Computed values

With r²SCAN, we obtain for Ni replacing Fe in rhombohedral CrFeO3 (R-3, No. 148) (substitution level 1/8) a cell parameter a of 4.990 angstrom, a unit-cell parameter c of 13.61 angstrom, an average of the 3 shortest interatomic distances from the doping site of 1.988 angstrom and a ΔV/V (per-atom volumes) of -0.592 %. With HSEsol, we obtain for the (001) surface plane of Ge (4.3 Å layer with hydrogen surface passivation) a calculated lowest direct band-gap energy E_dir of 2.905 eV. Calculations on monoclinic Lu3In2N5 (C2/m, No. 12) with GGA-PBEsol yield a calculated largest eigenvalue gap in the neighborhood of the Fermi level of 1.319 eV and a calculated energy gap between occupied and unoccupied states of 1.319 eV. With GGA-PBE, we obtain for tetragonal ordered Ba0.5Sr0.5NbO3 (P4/mmm, No. 123) an electronic DOS in a window of about ±0.4 eV centered on the Fermi energy of 0.232 states/eV per atom.